DFT results

| formula | space group | theory | remark | energy relative to the composition-weighted average of Al4P2S3 and Al4As2S3 in their P-6m2 forms [meV per atom] |
|---|---|---|---|---|
| hexagonal Al4AsPS3 | P-6m2 | PET-OMAD-S (machine-learned potential) | doubtful: the cell and its end members may not have kept one structure | 20.23 |